NaTl2AlF6 [Fm-3m]
functional: DFT-r2SCAN
shear modulus: 21.7 GPa
elastic modulus: 57 GPa

Ca₄Pt₄CuAg [Pmmm, No. 47]
functional: DFT-r2SCAN
theoretical Eg: 0.0 eV

NiFe₂O₂F₄ [P4₂/mnm, No. 136]
functional: r2SCAN+U
ΔEf: -2.1 eV atom⁻¹

TiOsGe [Ima2, No. 46]
functional: DFT-r2SCAN
magnetic moment: 0.0 Bohr magnetons per atom